an SnS-type monolayer of GeS, at +2% biaxial strain, relaxed from a polar start / r²SCAN+rVV10 (remark: not checked against measurements) / minimum Ge–S distance for 5-fold coordinated Ge 2.40 angstrom / maximum Ge-S distance for Ge with 5 neighbors 3.59 angstrom